Q: What does DFT-PBEsol give for tetragonal Rh₅NiAl₄ (space group P4/mmm) (remark: without LO-TO splitting)?
A: The ω_max(Γ) is 403 cm^-1.

Q: What does EAM (force field) give for trigonal Co₂Ag (space group P3̄m1) (remark: without LO-TO splitting)?
A: The ω_max(Γ) is 305 cm^-1.

Q: What does DFT-PBEsol give for Ti2Pt2InBi (space group I-42d) (remark: without LO-TO splitting)?
A: The ω_max(Γ) is 250 cm^-1.

Q: What does DFT-PBEsol give for hexagonal Ru₄Rh₃Ni (space group P6̄m2) (remark: without LO-TO splitting)?
A: The ω_max(Γ) is 277 cm^-1.

Q: What does MACE-MPA-0 (machine-learned potential) give for tetragonal Mn₂Au₃Al (space group P4mm) (remark: without LO-TO splitting)?
A: The ω_max(Γ) is 238 cm^-1.

Q: What does DFT-PBEsol give for cubic Co₄CuSe₈ (space group F4̄3m) (remark: without LO-TO splitting)?
A: The ω_max(Γ) is 276 cm^-1.

Task: estimate the SevenNet-l3i5 (machine-learned potential) result for trigonal Nb₃TiC₂Ge₂ (space group P3m1) (remark: without LO-TO splitting).
Answer: ω_max(Γ) 543 cm^-1

Q: What does MACE-MPA-0 (machine-learned potential) give for tetragonal Rb₂OsO₄ (space group I4̄2m) (remark: doubtful: it relaxed to a cell whose proportions differ from the given one's by over 8%; without LO-TO splitting)?
A: The ω_max(Γ) is 848 cm^-1.

Q: What does DFT-PBEsol give for Hf2VCN2 (space group P3m1) (remark: without LO-TO splitting)?
A: The ω_max(Γ) is 647 cm^-1.

Q: What does PET-OMAD-S (machine-learned potential) give for orthorhombic Au₂SnBi (space group Pmmn) (remark: without LO-TO splitting)?
A: The ω_max(Γ) is 166 cm^-1.

Task: estimate the DFT-PBEsol result for IrAg2Zn8 (space group Immm) (remark: without LO-TO splitting).
Answer: ω_max(Γ) 214 cm^-1

Q: What does MACE-MPA-0 (machine-learned potential) give for orthorhombic Ru₃NiAl₆ (space group Amm2) (remark: without LO-TO splitting)?
A: The ω_max(Γ) is 370 cm^-1.

Task: estimate the SevenNet-l3i5+D3(BJ) (machine-learned potential) result for triclinic BaBi₂F₁₂ (space group P1̄) (remark: without LO-TO splitting).
Answer: ω_max(Γ) 563 cm^-1

Q: What does DFT-PBEsol give for tetragonal MgB₂S₄ (space group I4/m) (remark: without LO-TO splitting)?
A: The ω_max(Γ) is 792 cm^-1.

Q: What does MACE-MPA-0 (machine-learned potential) give for hexagonal Hf₃ZrIn₃ (space group P6₃/m) (remark: without LO-TO splitting)?
A: The ω_max(Γ) is 140 cm^-1.

Q: What does DFT-PBEsol give for HfZrAsP (space group P-6m2) (remark: without LO-TO splitting)?
A: The ω_max(Γ) is 390 cm^-1.

Q: What does DFT-PBEsol give for tetragonal Pt₄Zn₃Ga (space group I4/mmm) (remark: without LO-TO splitting)?
A: The ω_max(Γ) is 222 cm^-1.

Q: What does PET-MAD-S 1.6 (machine-learned potential) give for tetragonal WPd₅Cu₄ (space group P4/mmm) (remark: without LO-TO splitting)?
A: The ω_max(Γ) is 232 cm^-1.

Q: What does PET-MAD-S 1.6 (machine-learned potential) give for tetragonal Ti₄AgAl₅ (space group P4/mmm) (remark: without LO-TO splitting)?
A: The ω_max(Γ) is 328 cm^-1.

Q: What does SevenNet-0 (machine-learned potential) give for tetragonal CaScTiPt₂ (space group I4̄m2) (remark: without LO-TO splitting)?
A: The ω_max(Γ) is 225 cm^-1.

Task: estimate the DFT-PBEsol result for cubic RuPtP (space group F4̄3m) (remark: without LO-TO splitting).
Answer: ω_max(Γ) 325 cm^-1

Task: estimate the SevenNet-0 (machine-learned potential) result for Ag5Cu4 (space group P-3m1) (remark: without LO-TO splitting).
Answer: ω_max(Γ) 248 cm^-1

Q: What does DFT-PBEsol give for rhombohedral LaYBiTe (space group R3m) (remark: without LO-TO splitting)?
A: The ω_max(Γ) is 156 cm^-1.

Task: estimate the PET-OMat-S (machine-learned potential) result for Fe2NiGa (space group I4/mmm) (remark: without LO-TO splitting).
Answer: ω_max(Γ) 277 cm^-1